Calculated properties

Compound; Case; Functional; Remark; Result
CaTiO3 in its perovskite form; (111)-oriented film under 0% biaxial strain, Pnma phase; HSE06 on r2SCAN+rVV10 geometries; "not checked against measurements; its symmetry isn't settled"; theoretical band gap E_g 3.9 eV
Ca,O-codoped wurtzite Al0.67Sc0.33N with 4.17% of the cation sites occupied by Ca and 4.17% of the anion sites by O; unstressed, disorder represented by a single Al30Sc16Ca2N46O2 quasirandom cell; DFT-HSE06; this method missed its lab check; theoretical band gap E_g (counting any defect levels) 4.1 eV
wurtzite LiI, 180° domain wall, (10-10) wall plane; zigzag domain wall with the IDB* atomic structure; HSE06 on r2SCAN+rVV10 geometries; "not checked against measurements; small changes of the gap are unreliable"; "theoretical band gap E_g (of a single domain, on the supercell's k-mesh) 5.4 eV; theoretical band gap E_g (with the walls, on the supercell's k-mesh) 5.4 eV; ΔE_v (relative to single domain) 0.03 eV; CBM shift with respect to the single domain 0.00 eV"
monoclinic (P21/c) ZrO2 with Gd on 3.12% of the cation sites and Ta on 3.12% of the cation sites; stress-free, one quasi-random Zr30GdTaO64 cell; HSE06 on r2SCAN+rVV10 geometries; "not checked against measurements; 4f levels left out"; theoretical band gap E_g (counting any defect levels) 5.2 eV
wurtzite Zn0.67Mg0.33O with Be on 8.33% of the cation sites; stress-free, one quasi-random Zn28Mg16Be4O48 cell; HSE06 on r2SCAN+rVV10 geometries; this method missed its lab check; theoretical band gap E_g (counting any defect levels) 3.5 eV
Mg-substituted wurtzite ZnO (50% cation-site substitution); (0001) film, -2% epitaxial strain, one Zn24Mg24O48 SQS supercell; r2SCAN+rVV10; the same calculation in HSE06 missed its lab check; theoretical band gap E_g (counting any defect levels) 2.4 eV
wurtzite BeO, 180° domain wall, (11-20) wall plane; armchair inversion domain wall, biaxial strain of +2% normal to the polar axis; HSE06 on r2SCAN+rVV10 geometries; "not checked against measurements; small changes of the gap are unreliable"; "theoretical band gap E_g (of a single domain, on the supercell's k-mesh) 9.2 eV; theoretical band gap E_g (with the walls, on the supercell's k-mesh) 9.1 eV; ΔE_v (relative to single domain) 0.07 eV; CBM shift with respect to the single domain -0.03 eV"
non-polar orthorhombic (Pbcn) HfO2 with La on 12.5% of the cation sites and Ta on 12.5% of the cation sites; stress-free, one quasi-random Hf24La4Ta4O64 cell; HSE06 on r2SCAN+rVV10 geometries; not checked against measurements; theoretical band gap E_g (counting any defect levels) 5.5 eV
tetragonal (P42/nmc) Hf0.5Zr0.5O2 with Sc on 6.25% of the cation sites and compensating vacancies on 1.56% of the O sites; clamped to the polar phase's (111) plane at +1% biaxial strain, in its own lowest orientation, one quasi-random Hf15Zr15Sc2O63 cell; HSE06 on r2SCAN+rVV10 geometries; not checked against measurements; theoretical band gap E_g (counting any defect levels) 5.6 eV
2D heterojunction of monolayer InSe and polar α-In2Se3-structured monolayer Ga2Te3; 1×1 polar layer strained to the 1×1 InSe lattice, with its polarization and tetrahedrally coordinated side toward the overlayer; HSE06 on r2SCAN+rVV10 geometries; not checked against measurements; theoretical band gap E_g 0.4 eV
HfO2:Ni (6.25 cat%) in the monoclinic P21/c phase with compensating V_O on 3.12% of sites; unstressed, disorder represented by a single Hf30Ni2O62 quasirandom cell; r2SCAN+rVV10; not checked against measurements; theoretical band gap E_g (counting any defect levels) 2.1 eV
La/Sc co-substituted Sr2TiO4 (Ruddlesden-Popper phase, 2 La replacing Sr and 2 Sc replacing Ti in 4 f.u.); lowest arrangement found, stress-free, space group Pc; DFT (LDA); not checked against measurements; theoretical band gap E_g 2.9 eV
Lu-doped layered hexagonal AlN (33.3% of cation sites, layers held flat); Al32Lu16N48 SQS supercell, one configuration, coherent with wurtzite (0001) at -3% biaxial strain; DFT (LDA); the same calculation in HSE06 missed its lab check; theoretical band gap E_g (counting any defect levels) 1.7 eV
rutile TiO2 with 1 Al for Ti and 1 interstitial H in 8 formula units; lowest arrangement found, (101) film clamped to the lattice of RuO2, space group P1; HSE06 on r2SCAN+rVV10 geometries; "not checked against measurements; for one orientation of the dopants"; theoretical band gap E_g 3.8 eV
P42/nmc Hf0.5Zr0.5O2 containing 1.56% uncompensated V_O per O site; coherent with the (111) plane of the polar phase at +2% biaxial strain, in its own most stable orientation, one SQS supercell (Hf16Zr16O63); HSE06 on r2SCAN+rVV10 geometries; "not checked against measurements; the tetragonal cell is distorted, and is tetragonal only on average"; theoretical band gap E_g (counting any defect levels) 2.2 eV
Y-substituted wurtzite Ga0.75Sc0.25N (12.5% cation-site substitution); unstressed, disorder represented by a single Ga30Sc12Y6N48 quasirandom cell; DFT-HSE06; this method missed its lab check; theoretical band gap E_g (counting any defect levels) 3.4 eV